Ti3AlC in Pm-3m (+2.4% biaxial strain in the (001) plane) was studied in r2SCAN meta-GGA, where its D_calc equals 4.038 g/cm^3, its mean distance to the closest neighbouring atom equals 2.272 angstrom, its d_min(C–first shell) equals 2.062 angstrom, its maximum first-shell C–neighbour separation r_max equals 2.134 angstrom and its relative change in the (001) interplanar spacing equals -1.030 %.
Within r2SCAN meta-GGA, Sc3ZnC in P63/m is found to have a D_calc of 3.833 g/cm^3, a mean distance to the closest neighbouring atom of 2.347 angstrom, a lattice parameter a of 6.282 angstrom, a length of lattice vector c of 5.381 angstrom and a mean bond length between the C site and its 6 nearest neighbours of 2.222 angstrom.
Within r2SCAN meta-GGA, orthorhombic MgZnLa₄N₄ in Cmmm is found to have a D_calc of 6.225 g/cm^3, a mean distance to the closest neighbouring atom of 2.233 angstrom, a lattice parameter a of 5.330 angstrom, a cell length b of 13.16 angstrom, a length of lattice vector c of 5.334 angstrom and an average distance from Mg to its 2 nearest neighbors of 2.123 angstrom.
monoclinic TaNb₃B₄ in Cm was studied in r2SCAN meta-GGA, where its D_calc equals 9.183 g/cm^3, its mean distance to the closest neighbouring atom equals 2.144 angstrom, its lattice parameter a equals 6.586 angstrom, its cell length b equals 6.327 angstrom, its length of lattice vector c equals 4.665 angstrom and its cell angle beta (conventional cell) equals 110.7 deg.
TaVW4Mo2 in P-4m2 was studied in r2SCAN meta-GGA, where its D_calc equals 15.31 g/cm^3, its mean distance to the closest neighbouring atom equals 2.724 angstrom, its lattice parameter a equals 4.465 angstrom, its length of lattice vector c equals 6.308 angstrom and its mean bond length between the V site and its 8 nearest neighbours equals 2.716 angstrom.
Within HSE06 hybrid DFT, trigonal MgHg₃S₄ in P3m1 is found to have a D_calc of 6.225 g/cm^3, a mean distance to the closest neighbouring atom of 2.523 angstrom, a lattice parameter a of 4.152 angstrom, a length of lattice vector c of 13.48 angstrom and a mean bond length between the Hg site and its 4 nearest neighbours of 2.556 angstrom.
rhombohedral CsNa₂LaI₆ in R3 was studied in r2SCAN meta-GGA, where its D_calc equals 3.918 g/cm^3, its mean distance to the closest neighbouring atom equals 3.256 angstrom, its lattice parameter a equals 8.336 angstrom, its length of lattice vector c equals 22.80 angstrom and its mean bond length between the Cs site and its 6 nearest neighbours equals 3.882 angstrom.
Within r2SCAN meta-GGA, Mg2SnGeAsP3 in P1 is found to have a D_calc of 3.506 g/cm^3, a mean distance to the closest neighbouring atom of 2.423 angstrom, a lattice parameter a of 5.856 angstrom, a cell length b of 5.893 angstrom, a length of lattice vector c of 6.954 angstrom and an average distance from P to its 4 nearest neighbors of 2.490 angstrom.
Within r2SCAN+D3(BJ), monoclinic Zr₂SSe₃ in Pm is found to have a D_calc of 5.021 g/cm^3, a mean distance to the closest neighbouring atom of 2.623 angstrom, a lattice parameter a of 6.112 angstrom, a cell length b of 3.756 angstrom, a length of lattice vector c of 6.503 angstrom and a cell angle beta (conventional cell) of 90.13 deg.
MgGa2S2Te2 in C2 was studied in r2SCAN meta-GGA, where its D_calc equals 4.201 g/cm^3, its mean distance to the closest neighbouring atom equals 2.419 angstrom, its lattice parameter a equals 8.189 angstrom, its cell length b equals 10.83 angstrom, its length of lattice vector c equals 5.792 angstrom and its cell angle beta (conventional cell) equals 132.0 deg.
Within r2SCAN meta-GGA, orthorhombic Y₂MnRe₃Al₄C₂ in Fmmm is found to have a D_calc of 8.123 g/cm^3, a mean distance to the closest neighbouring atom of 2.328 angstrom, a lattice parameter a of 8.199 angstrom, a cell length b of 8.213 angstrom, a length of lattice vector c of 11.21 angstrom and a mean bond length between the Re site and its 2 nearest neighbours of 2.064 angstrom.
Within HSE06 hybrid DFT, trigonal BaTiAs₂O₈ in P3̄ is found to have a D_calc of 4.360 g/cm^3, a mean distance to the closest neighbouring atom of 1.806 angstrom, a lattice parameter a of 5.136 angstrom, a length of lattice vector c of 7.719 angstrom and a mean bond length between the Ti site and its 6 nearest neighbours of 1.933 angstrom.